DFT results

Within HSE06, ordered Ru2ZnSn0.5Ge0.5 in P4/mmm (in the Ru4Zn2GaGe lattice) is found to have a calculated band gap of 0.00 eV.

ordered HfSeTe0.5S0.5 in Pm was studied in MVS, where its calculated band gap equals 0.46 eV.

LiAl2 in Fm-3m was studied in HSE06, where its calculated band gap equals 0.00 eV.

Within HSE06, Al7P4Sb3 in R3 is found to have a calculated band gap of 1.89 eV.

Within r²SCAN+SOC, Zn4OTe3 in P-43m (under biaxial strain of -1.5% in the (001) plane) is found to have a calculated band gap of 0.00 eV.

ordered Cd0.125Zn0.875S0.5Se0.5 in P3m1 was studied in HSE06, where its calculated band gap equals 1.87 eV.

Within TASK, PtI2Br2 in P2/m is found to have a calculated band gap of 0.00 eV.

Within HSEsol, Pd2B in Pnnm is found to have a calculated band gap of 0.00 eV.

Li2TiF6 in P-31m (in the Li2HfF6 lattice) was studied in GW (G₀W₀@HSE06), where its calculated band gap equals 9.52 eV.

Within r2SCAN, Ga2Al2P3Sb in Amm2 (on the lattice of Ga2Al2As3Sb) is found to have a calculated band gap of 0.34 eV.

Within HSE06, RbRhTe2 in R-3m is found to have a calculated band gap of 1.04 eV.

Within HSE06, Rb4SSe in P4/mmm (-0.5% biaxial strain in the (001) plane) is found to have a calculated band gap of 2.79 eV.

W3V2C5 in P-6m2 was studied in r2SCAN, where its calculated band gap equals 0.00 eV.

Within DD-r²SCANH, 3R-WS2 in R3m is found to have a calculated band gap of 1.56 eV. Experiment gives WS2 (R3m) an optical gap of 2.07 eV (3R).

Within PBEsol, CaNiGeH in P4/nmm is found to have a calculated band gap of 0.00 eV.

Within r2SCAN, Cs2KAt3 in P-3m1 is found to have a calculated band gap of 3.62 eV.

Within HSE06, ordered Ga0.2Al0.8As in I-4m2 is found to have a calculated band gap of 2.09 eV.

Cd2Hg3Te5 in R3m (-3% biaxial strain in the (0001) plane) was studied in HSE06, where its calculated band gap equals 0.41 eV.

Within PBEsol, Co2WSi2 in Fmmm is found to have a calculated band gap of 0.00 eV.

TiNi2 in Cmcm was studied in HISS (remark: doubtful), where its calculated band gap equals 0.00 eV.

Within HSE06, Zn2GeO4 in Cmmm (in the Zn2SnO4 lattice) is found to have a calculated band gap of 2.22 eV. Measurements on unstrained Zn2GeO4 (R-3) find a band gap of 4.68 eV.

Within PBEsol0, Ni2GeO4 in Fd-3m (-1% biaxial strain in the (001) plane) is found to have a calculated band gap of 4.56 eV.

SnSi7 in Pmm2 was studied in PBEsol, where its calculated band gap equals 0.18 eV.

Within WC, WSi2C3 in Imm2 (+0.75% uniaxial strain along [001]) is found to have a calculated band gap of 0.00 eV.